Computed values

Formula, Space group, Case, experiment, Theory, Remark, Surface energy [J/m^2]
tetragonal YAu2(001) surface, I4/mmm, 17.9 Å thin film, -, DFT-HSE06, doubtful: it includes the strain energy of another functional's geometry, 1.34
IrRh, Pmmn, "(110) surface, 8.8 Å film", -, DFT (LDA), doubtful: it includes the strain energy of another functional's geometry, 2.76
Ti, R-3m, "(11-20) surface, 7.2 Å film", "Ti (phase not stated): mean surface energy = 1.69 J/m² (solid-vapor, at the melting point)", optB86b-vdW, doubtful: it includes the strain energy of another functional's geometry, 2.12
tetragonal LaNi4Si2(101) surface, I4/mcm, 10.3 Å thin film, -, PET-OMat-S (machine-learned potential), -, 1.39
Y2Fe3Si, P63/mmc, "(10-10) surface, 8.8 Å film", -, DFT-PBEsol, -, 1.68
low-cristobalite BeF2(001) surface, -, 6.6 Å thin film, -, SevenNet-l3i5+D3(BJ) (machine-learned potential), -, 0.85
monoclinic Mg2TaN3(110) surface, C2/c, 9.9 Å thin film, -, vdW-DF-C09, doubtful: it includes the strain energy of another functional's geometry, 1.85
tetragonal CaTaGe(101) surface, P4/nmm, 14.3 Å thin film, -, DFT-r2SCAN, -, 1.73
SrAu2SiSe4, I222, "(100) surface, 13.1 Å film", -, HISS, doubtful: it includes the strain energy of another functional's geometry, 0.40
Mg5In2Ga, I4/mmm, "(100) surface, 11.1 Å film", -, DFT-HSE06, doubtful: it includes the strain energy of another functional's geometry, 0.67
VNbCSn, P-6m2, "(11-20) surface, 6.3 Å film", -, DFT-PBEsol, -, 2.26
tetragonal LaPt3Sb(100) surface, I4mm, 12.5 Å thin film, -, PET-OMat-S (machine-learned potential), -, 0.80
tetragonal LaIrRhSnP(100) surface, P4/nmm, 4.1 Å thin film, -, PET-OMat-S (machine-learned potential), -, 0.90
cubic WMo2Cr(110) surface, F-43m, 8.7 Å thin film, -, DFT (LDA), doubtful: it includes the strain energy of another functional's geometry, 3.64
ZrTiSn, P-62m, "(10-10) surface, 6.4 Å film", -, DFT-HSE06, doubtful: it includes the strain energy of another functional's geometry, 2.12
orthorhombic Cs2Pd3S4(110) surface, Fmmm, 8.1 Å thin film, -, PET-OMat-S (machine-learned potential), -, 0.65